Simulation summary

| Compound | Symmetry | Case | Functional | Remark | Result | experiment |
|---|---|---|---|---|---|---|
| TiSiO4 | Cmmm | - | r²SCAN+D3(BJ) | - | harmonic mean of the directional hole effective masses 1.733 m0; Hill-averaged shear modulus G_H 162.4 GPa; VRH Young's modulus 407.1 GPa | - |
| Cu2SeSO8 | Amm2 | - | PBE+U | - | max. atomic spin moment m_s 0.784 μ_B | - |
| GeSSe | No. 11 | - | DFT-LDA | doubtful: it includes the strain energy of another functional's geometry | enthalpy of formation -0.26 eV atom⁻¹ | - |
| ordered CuCl0.75Br0.25 | No. 156 | -1.2% uniaxial strain along [1-100] | DFT (PBE) | - | calculated lowest direct bandgap 0.392 eV | - |
| Al4P2AsSb | Pmm2 | +3% uniaxial strain along [001] | GFN1-xTB (tight binding) | - | total energy per atom referenced to zero strain 3.625 meV per atom; σ_uniaxial (tensile > 0) 1.815 GPa | - |
| CoNiAl2 | No. 123 | - | revTPSS | - | density of states N(E) averaged over approximately E_F ± 0.2 eV 0.406 states/eV per atom; mean carrier speed at the Fermi energy 5.543 10⁵ m/s; spin polarization ratio near the Fermi energy 29.23 %; max. atomic spin moment m_s 0.598 μ_B | - |
| AlN | - | at 9 GPa | DFT-LDA | - | orientationally averaged electronic relative permittivity ε_r,∞ 4.468; zero-frequency electronic refractive index (directional average) 2.114; linear birefringence (e-ray index minus o-ray index) 0.052 | AlN (P63mc) at ambient pressure: electronic permittivity 4.6, refractive index 2.15 (at 413.3 nm) |
| Ga5BN4Sb2 | No. 156 | - | DFT (PBEsol) | - | volume per atom 15.0 Å^3/atom | - |